First-principles data

crystal	symmetry	case	method	remark	top zone-centre optical mode [cm^-1]
Mo1 S2 Se2 W1	P-6m2, no. 187	under biaxial strain of -1.5% in the (0001) plane	PET-OMAD-S+D3(BJ) (machine-learned potential)	without LO-TO splitting	463
hexagonal close-packed Ni	-	-	PBEsol	without LO-TO splitting	305
rubidium molybdenum oxide Rb2MoO4	Fd-3m, no. 227	-	PBE	without LO-TO splitting	864
Cd1 Se1 Te2 Zn2	Cm, no. 8	-	MACE-MPA-0 (machine-learned potential)	without LO-TO splitting	191
As2 Ga3 Sb1	Imm2, no. 44	-	r²SCAN	without LO-TO splitting	262
zircon-type ScPO4	I41/amd	+1.5% uniaxial strain along [110]	PBEsol	without LO-TO splitting	1052
Al1 As1 P1 Sb1	Pmm2, no. 25	-	PET-OMat-S (machine-learned potential)	without LO-TO splitting	358
Sb2 Te3	-	nanosheet, in-plane ε_xx = ε_yy = +2%	LDA	without LO-TO splitting	174
As2 Ga4 P1 Sb1	I-42m, no. 121	keeping the In4PAs2Sb lattice	PBE	without LO-TO splitting	241
mercury zinc sulfide HgZnS2	R3m, no. 160	-	Stillinger-Weber (force field)	without LO-TO splitting	450
zinc tin oxide ZnSnO3	R32, no. 155	-	PBE+D3(BJ)	without LO-TO splitting	608
tantalum vanadium sulfide TaVS5	Pm, no. 6	-	PET-MAD-S 1.6 (machine-learned potential)	without LO-TO splitting	410